Simulation summary

| compound | symmetry | theory | vacuum work function [eV] |
|---|---|---|---|
| ordered NbGaGe0.5Si0.5 (110) | No. 38 | r2SCAN | 4.27 |